Computed values

When CuSeS [Pmn2_1] is calculated with r2SCAN, the nearest-neighbour Se–S distance is 2.19 angstrom and the nearest-neighbour Cu–S distance is 2.41 angstrom.

When Ta3CrSe6 [P6_322] is calculated with r2SCAN, the nearest-neighbour Cr–Se distance is 2.56 angstrom and the nearest-neighbour Ta–Se distance is 2.59 angstrom.

We ran r2SCAN+rVV10 on C15H18ClF2NO [C2] and found that its nearest-neighbour H–Cl distance is 1.97 angstrom.

We ran r2SCAN on Li3LuS3 [R-3] and found that its nearest-neighbour Li–S distance is 2.40 angstrom and its nearest-neighbour Lu–S distance is 2.68 angstrom.